DFT results

orthorhombic Y<sub>2</sub>HfO<sub>5</sub> (space group Cmcm, orthorhombic)
functional: r2SCAN meta-GGA
average energy of the polar longitudinal-optic modes: 76 meV

type-I clathrate Si (space group Pm-3n)
functional: r2SCAN meta-GGA
average energy of the polar longitudinal-optic modes: 37 meV

orthorhombic BaH<sub>2</sub>TeO<sub>2</sub>F<sub>4</sub> (space group Pmn2<sub>1</sub>, orthorhombic)
functional: r2SCAN meta-GGA
average energy of the polar longitudinal-optic modes: 46 meV

orthorhombic Cd<sub>2</sub>BeO<sub>3</sub> (space group Cmc2<sub>1</sub>, orthorhombic)
functional: r2SCAN meta-GGA
average energy of the polar longitudinal-optic modes: 62 meV

tetragonal La<sub>2</sub>Cu<sub>2</sub>O<sub>2</sub>TeSe (space group P4mm, tetragonal)
functional: r2SCAN meta-GGA
average energy of the polar longitudinal-optic modes: 35 meV

rhombohedral Mg<sub>3</sub>Ga<sub>2</sub>Se<sub>6</sub> (space group R3, rhombohedral)
functional: r2SCAN+rVV10 and r2SCAN
average energy of the polar longitudinal-optic modes: 32 meV

monoclinic silver orthovanadate
functional: r2SCAN meta-GGA
average energy of the polar longitudinal-optic modes: 34 meV

cubic BaSrMgTeO<sub>6</sub> (space group F-43m, cubic)
functional: r2SCAN meta-GGA
average energy of the polar longitudinal-optic modes: 55 meV

orthorhombic CuRhGeS<sub>4</sub> (space group Imma, orthorhombic)
functional: r2SCAN meta-GGA
average energy of the polar longitudinal-optic modes: 27 meV

orthorhombic AsPO<sub>4</sub> (space group Pnma, orthorhombic)
functional: r2SCAN+rVV10 and r2SCAN
average energy of the polar longitudinal-optic modes: 65 meV

CuYSrTe2Se (space group Cmcm)
functional: r2SCAN+rVV10 and r2SCAN
average energy of the polar longitudinal-optic modes: 22 meV

cubic Pt<sub>2</sub>Sc<sub>2</sub>O<sub>7</sub> (space group Fd-3m, cubic)
functional: r2SCAN meta-GGA
average energy of the polar longitudinal-optic modes: 51 meV

rhombohedral CaSb<sub>2</sub>Te<sub>4</sub> (space group R-3m, rhombohedral)
functional: r2SCAN+rVV10 and r2SCAN
average energy of the polar longitudinal-optic modes: 17 meV

SbBO3 (space group Cc)
functional: r2SCAN+rVV10 and r2SCAN
average energy of the polar longitudinal-optic modes: 67 meV

cubic Ca<sub>8</sub>N<sub>4</sub>Se (space group F-43m, cubic)
functional: r2SCAN meta-GGA
average energy of the polar longitudinal-optic modes: 44 meV

CuPt-ordered InAs<sub>0.5</sub>P<sub>0.5</sub>
functional: r2SCAN+rVV10 and r2SCAN
average energy of the polar longitudinal-optic modes: 36 meV

Mg2SnSe4 (space group Pnma)
functional: r2SCAN+rVV10 and r2SCAN
average energy of the polar longitudinal-optic modes: 33 meV

Zn4SiS6 (space group Cc)
functional: r2SCAN meta-GGA
average energy of the polar longitudinal-optic modes: 35 meV

rhombohedral rhodium trifluoride (space group R-3c, rhombohedral)
functional: r2SCAN meta-GGA
average energy of the polar longitudinal-optic modes: 74 meV

tetragonal NdTeCl (space group P4/nmm, tetragonal)
functional: r2SCAN+rVV10 and r2SCAN
average energy of the polar longitudinal-optic modes: 23 meV

cubic hafnium oxysulfide (space group P2<sub>1</sub>3, cubic)
functional: r2SCAN meta-GGA
average energy of the polar longitudinal-optic modes: 57 meV

orthorhombic Mg<sub>3</sub>CrN<sub>4</sub> (space group Pmn2<sub>1</sub>, orthorhombic)
functional: r2SCAN meta-GGA
average energy of the polar longitudinal-optic modes: 83 meV

trigonal molybdenum sulfide selenide (space group P-3m1, trigonal)
functional: r2SCAN+rVV10 and r2SCAN
average energy of the polar longitudinal-optic modes: 35 meV

K2SiAs2 (space group Ibam)
functional: r2SCAN+rVV10 and r2SCAN
average energy of the polar longitudinal-optic modes: 23 meV